Calculated properties

We ran DFT-HSE06 on CdNiC2O6 (R-3) (-2% biaxial strain in the (0001) plane) and found that its calculated band gap is 5.10 eV.
When PdPt3Sn4 (Pm) is calculated with DFT-r2SCAN, the N(E) within ~0.4 eV of EF is 0.260 states/eV per atom, the maximum zone-centre vibrational frequency of the computational cell is 192.4 1/cm and the ΔH_mix relative to PdSn (Pnma) and PtSn (Pnma) is -9.485 meV atom⁻¹.
We ran DFT (LDA) on MgZn5SSe5 (Pm) and found that its V/N is 22.2 Å^3/atom.
We ran DFT-r2SCAN on Sc2SeTe (R3m) and found that its N(E) within ~0.2 eV of EF is 0.654 states/eV per atom, its ⟨vF⟩ is 2.855 10⁵ m/s, its intraband plasma frequency ωp (isotropic average) is 2.509 eV, its ωp (basal plane) is 2.748 eV, its Drude ħω_p (c-axis component) is 1.942 eV and its direction-averaged ρλ is 26.00 10⁻¹⁶ Ω m².
We ran DFT-r2SCAN on Ba3AlO4F (I4/mcm) and found that its calculated minimum direct energy gap is 4.486 eV.
We ran TASK on BaCrNiAs2 (I-4m2) (remark: doubtful) and found that its N(E) within ~0.2 eV of EF is 0.457 states/eV per atom, its spin polarisation in the vicinity of the Fermi level is 99.66 % and its maximum atom-resolved spin moment is 3.387 μ_B.
We ran DFT-r2SCAN on Ba3Al4O9 (R-3m) and found that its heat of formation is -3.04 eV per atom.
When In3BN3P (P3m1) is calculated with B3PW91, the calculated minimum direct energy gap is 0.365 eV.